Computed values

Ag₂MgSiTe₄ [I4̄2m]
functional: MACE-MPA-0 (machine-learned potential)
polycrystalline shear modulus in the Voigt-Reuss-Hill approximation: 11.89 GPa
E_VRH: 32.25 GPa
C11: 47.92 GPa
C12: 33.66 GPa
C13: 31.39 GPa
C33: 47.06 GPa

PbLiSeI [R3m]
functional: PET-MAD-S 1.6 (machine-learned potential)
polycrystalline shear modulus in the Voigt-Reuss-Hill approximation: 14.26 GPa
E_VRH: 36.13 GPa
C11: 46.93 GPa
C12: 18.44 GPa
C13: 15.28 GPa
C33: 41.35 GPa

SnLi₂O₃ [Cmc2₁]
functional: PET-MAD-S 1.6 (machine-learned potential)
polycrystalline shear modulus in the Voigt-Reuss-Hill approximation: 32.45 GPa
E_VRH: 83.17 GPa
Poisson's ratio (Voigt–Reuss–Hill average): 0.282
speed of sound (longitudinal, polycrystalline): 5.050 km s⁻¹
aggregate shear-wave velocity VS: 2.784 km s⁻¹
Debye temperature from elastic constants: 404.2 K

KInO2 [P-3m1]
functional: PET-MAD-S 1.6 (machine-learned potential)
polycrystalline shear modulus in the Voigt-Reuss-Hill approximation: 44.88 GPa
E_VRH: 116.3 GPa
C11: 192.4 GPa
C12: 70.99 GPa
C13: 29.48 GPa
C33: 208.5 GPa

LaAlCO [P63mc]
functional: PET-MAD-S 1.6 (machine-learned potential)
polycrystalline shear modulus in the Voigt-Reuss-Hill approximation: 66.68 GPa
E_VRH: 171.3 GPa
C11: 201.9 GPa
C12: 84.49 GPa
C13: 105.2 GPa
C33: 201.6 GPa

AlMoMn [P4/nmm]
functional: MACE-MPA-0 (machine-learned potential)
polycrystalline shear modulus in the Voigt-Reuss-Hill approximation: 73.47 GPa
E_VRH: 187.2 GPa
C11: 199.1 GPa
C12: 102.1 GPa
C13: 106.2 GPa
C33: 219.3 GPa

Pt₃Mo₂Mg [P4/mmm]
functional: PBEsol
polycrystalline shear modulus in the Voigt-Reuss-Hill approximation: 123.6 GPa
E_VRH: 312.9 GPa
C11: 468.4 GPa
C12: 50.72 GPa
C13: 156.2 GPa
C33: 337.2 GPa

Cd2Zn2Se3Te [R3m]
functional: Stillinger-Weber (force field)
polycrystalline shear modulus in the Voigt-Reuss-Hill approximation: 30.95 GPa
E_VRH: 79.54 GPa
C11: 105.8 GPa
C12: 41.96 GPa
C13: 37.50 GPa
C33: 109.8 GPa

YInSc₆N₈ [R3m]
functional: PET-OMat-S+D3(BJ) (machine-learned potential)
polycrystalline shear modulus in the Voigt-Reuss-Hill approximation: 136.5 GPa
E_VRH: 331.7 GPa
C11: 388.3 GPa
C12: 102.5 GPa
C13: 95.64 GPa
C33: 382.0 GPa

AlAuHf [P6₃/mmc]
functional: PET-OMat-S (machine-learned potential)
polycrystalline shear modulus in the Voigt-Reuss-Hill approximation: 52.85 GPa
E_VRH: 138.6 GPa
energy relative to the F4̄3m phase: -28.73 meV per atom
Poisson's ratio (Voigt–Reuss–Hill average): 0.311
speed of sound (longitudinal, polycrystalline): 3.954 km s⁻¹
aggregate shear-wave velocity VS: 2.071 km s⁻¹

Ga₄N₂PSb [Cm]
functional: SevenNet-l3i5 (machine-learned potential)
polycrystalline shear modulus in the Voigt-Reuss-Hill approximation: 14.77 GPa
E_VRH: 39.94 GPa
Poisson's ratio (Voigt–Reuss–Hill average): 0.352
speed of sound (longitudinal, polycrystalline): 3.657 km s⁻¹
aggregate shear-wave velocity VS: 1.747 km s⁻¹
Debye temperature from elastic constants: 216.5 K

RuTiSr₂O₆ [Fm3̄m]
functional: MACE-MPA-0 (machine-learned potential)
polycrystalline shear modulus in the Voigt-Reuss-Hill approximation: 68.68 GPa
E_VRH: 180.4 GPa
maximum zone-centre phonon frequency ω_max of the modelled cell: 714.1 cm⁻¹
Poisson's ratio (Voigt–Reuss–Hill average): 0.313
speed of sound (longitudinal, polycrystalline): 6.725 km s⁻¹
aggregate shear-wave velocity VS: 3.507 km s⁻¹

Al₃MoY₂ [R3̄m]
functional: PET-OMat-S (machine-learned potential)
polycrystalline shear modulus in the Voigt-Reuss-Hill approximation: 48.28 GPa
E_VRH: 122.5 GPa
C11: 141.7 GPa
C12: 49.82 GPa
C13: 63.90 GPa
C33: 157.6 GPa

MnGaAl2 [I4/mmm]
functional: PET-OMat-S (machine-learned potential)
polycrystalline shear modulus in the Voigt-Reuss-Hill approximation: 68.95 GPa
E_VRH: 170.4 GPa
C11: 206.7 GPa
C12: 91.22 GPa
C13: 36.93 GPa
C33: 226.7 GPa

Nb2Fe3Sn2 [R3m]
functional: MACE-MPA-0 (machine-learned potential)
polycrystalline shear modulus in the Voigt-Reuss-Hill approximation: 76.83 GPa
E_VRH: 203.9 GPa
C11: 302.5 GPa
C12: 149.8 GPa
C13: 136.4 GPa
C33: 314.8 GPa

Cu₂N₂C₂SO [Pm]
functional: rVV10
polycrystalline shear modulus in the Voigt-Reuss-Hill approximation: 5.24 GPa
E_VRH: 14.14 GPa
Poisson's ratio (Voigt–Reuss–Hill average): 0.349
speed of sound (longitudinal, polycrystalline): 2.776 km s⁻¹
aggregate shear-wave velocity VS: 1.337 km s⁻¹

ordered Ru₂NiAl₁.₅Ga₁.₅ [I4/mmm]
functional: PET-OMat-S (machine-learned potential)
polycrystalline shear modulus in the Voigt-Reuss-Hill approximation: 86.15 GPa
E_VRH: 222.3 GPa
maximum zone-centre phonon frequency ω_max of the modelled cell: 311.8 cm⁻¹
formation energy referenced to the P4/mmm phases of Ru₂NiAl₃ and Ru₂NiGa₃: -1.264 meV per atom
Poisson's ratio (Voigt–Reuss–Hill average): 0.290
speed of sound (longitudinal, polycrystalline): 5.865 km s⁻¹

CuRhTa₂ [P4/mmm]
functional: PET-OMat-S (machine-learned potential)
polycrystalline shear modulus in the Voigt-Reuss-Hill approximation: 56.02 GPa
E_VRH: 153.0 GPa
C11: 298.4 GPa
C12: 123.8 GPa
C13: 165.0 GPa
C33: 215.8 GPa

GaRuMg₂ [P6₃/mmc]
functional: MACE-MPA-0 (machine-learned potential)
polycrystalline shear modulus in the Voigt-Reuss-Hill approximation: 39.25 GPa
E_VRH: 100.3 GPa
C11: 139.4 GPa
C12: 71.11 GPa
C13: 37.43 GPa
C33: 115.8 GPa

ordered Al₀.₇₅Ga₀.₂₅P₀.₅Sb₀.₅ [Pm]
functional: PET-MAD-S 1.6 (machine-learned potential)
polycrystalline shear modulus in the Voigt-Reuss-Hill approximation: 36.44 GPa
E_VRH: 92.00 GPa
maximum zone-centre phonon frequency ω_max of the modelled cell: 410.4 cm⁻¹
formation energy referenced to the Pmc21 phases of Al₂PSb and Ga₂PSb: -1.288 meV per atom
Poisson's ratio (Voigt–Reuss–Hill average): 0.262
Vickers hardness predicted by an empirical model: 5.503 GPa

In₂CuPSe₂ [I4̄m2]
functional: BLYP+SOC
polycrystalline shear modulus in the Voigt-Reuss-Hill approximation: 23.30 GPa
E_VRH: 59.61 GPa
C11: 82.45 GPa
C12: 18.93 GPa
C13: 34.72 GPa
C33: 63.77 GPa

NiMo [P2₁/m]
functional: EAM (force field)
polycrystalline shear modulus in the Voigt-Reuss-Hill approximation: 63.26 GPa
E_VRH: 163.6 GPa
Poisson's ratio (Voigt–Reuss–Hill average): 0.293
speed of sound (longitudinal, polycrystalline): 4.841 km s⁻¹
aggregate shear-wave velocity VS: 2.619 km s⁻¹
Debye temperature from elastic constants: 361.7 K

Sr2Co3Ge [R-3m]
functional: MACE-MPA-0 (machine-learned potential)
polycrystalline shear modulus in the Voigt-Reuss-Hill approximation: 28.55 GPa
E_VRH: 75.83 GPa
C11: 132.4 GPa
C12: 59.02 GPa
C13: 52.28 GPa
C33: 86.95 GPa

AlAg₂BTe₃Se [P1]
functional: PET-OMAD-S (machine-learned potential)
polycrystalline shear modulus in the Voigt-Reuss-Hill approximation: 19.10 GPa
E_VRH: 51.48 GPa
maximum zone-centre phonon frequency ω_max of the modelled cell: 521.2 cm⁻¹
formation energy referenced to the I4̄ phases of Ag₂AlBSe₄ and Ag₂AlBTe₄: 7.486 meV per atom
Poisson's ratio (Voigt–Reuss–Hill average): 0.348
speed of sound (longitudinal, polycrystalline): 3.736 km s⁻¹

Zn₃HgCd₃Se₇ [R3m]
functional: PET-MAD-S 1.6 (machine-learned potential)
polycrystalline shear modulus in the Voigt-Reuss-Hill approximation: 19.38 GPa
E_VRH: 51.69 GPa
C11: 79.23 GPa
C12: 36.80 GPa
C13: 34.77 GPa
C33: 97.08 GPa

MgLiCsS₂ [I4̄m2]
functional: MACE-MPA-0+D3(BJ) (machine-learned potential)
polycrystalline shear modulus in the Voigt-Reuss-Hill approximation: 19.30 GPa
E_VRH: 46.12 GPa
C11: 61.62 GPa
C12: 4.06 GPa
C13: 14.39 GPa
C33: 39.23 GPa

PdSrCl₄ [I4/mcm]
functional: PET-OMat-S+D3(BJ) (machine-learned potential)
polycrystalline shear modulus in the Voigt-Reuss-Hill approximation: 13.48 GPa
E_VRH: 36.22 GPa
C11: 50.28 GPa
C12: 31.08 GPa
C13: 30.14 GPa
C33: 65.80 GPa

Ba2Y2Ag2S2TeSe3 [Cm]
functional: PET-OMAD-S (machine-learned potential)
polycrystalline shear modulus in the Voigt-Reuss-Hill approximation: 28.34 GPa
E_VRH: 71.35 GPa
maximum zone-centre phonon frequency ω_max of the modelled cell: 252.9 cm⁻¹
formation energy referenced to the Cmcm phases of BaYAgSSe₂ and BaYAgSTe₂: 2.047 meV per atom
Poisson's ratio (Voigt–Reuss–Hill average): 0.259
speed of sound (longitudinal, polycrystalline): 3.838 km s⁻¹

InAlAsBi [Pmmn]
functional: PET-OMAD-S (machine-learned potential)
polycrystalline shear modulus in the Voigt-Reuss-Hill approximation: 19.15 GPa
E_VRH: 51.54 GPa
Poisson's ratio (Voigt–Reuss–Hill average): 0.346
speed of sound (longitudinal, polycrystalline): 3.315 km s⁻¹
aggregate shear-wave velocity VS: 1.609 km s⁻¹
Debye temperature from elastic constants: 186.9 K

K2YO6Br [Fm-3m]
functional: PBEsol
polycrystalline shear modulus in the Voigt-Reuss-Hill approximation: 81.27 GPa
E_VRH: 199.8 GPa
C11: 261.1 GPa
C12: 54.11 GPa
C44: 69.09 GPa
Poisson's ratio (Voigt–Reuss–Hill average): 0.230

AgLaOS [Cmme]
functional: r2SCAN
polycrystalline shear modulus in the Voigt-Reuss-Hill approximation: 26.94 GPa
E_VRH: 72.45 GPa
Poisson's ratio (Voigt–Reuss–Hill average): 0.345
speed of sound (longitudinal, polycrystalline): 4.274 km s⁻¹
aggregate shear-wave velocity VS: 2.080 km s⁻¹

Al₄In₂AsP₃Sb₂ [C2]
functional: PBEsol
polycrystalline shear modulus in the Voigt-Reuss-Hill approximation: 32.19 GPa
E_VRH: 83.03 GPa
maximum zone-centre phonon frequency ω_max of the modelled cell: 389.8 cm⁻¹
formation energy referenced to the Imm2 phases of InAl₂P₂Sb and InAl₂As₂Sb: 0.151 meV per atom
Poisson's ratio (Voigt–Reuss–Hill average): 0.290
Vickers hardness predicted by an empirical model: 4.860 GPa